clean W(110) surface, reaction C3H9Si* + H2O → C3H10Si + OH* at a full inhibitor layer of chlorotrimethylsilane (bound by SiMe3Cl → SiC3H9* + Cl*; 2.0 per nm²), lateral cell area: 1.48 nm² / RPBE//r2SCAN+rVV10 (remark: r2SCAN+rVV10 missed its lab check on layers' densities and losses; includes a rearrangement of the surface; the products lie above the transition state) / activation energy E$_a$ referenced to the adsorbed state 0.42 eV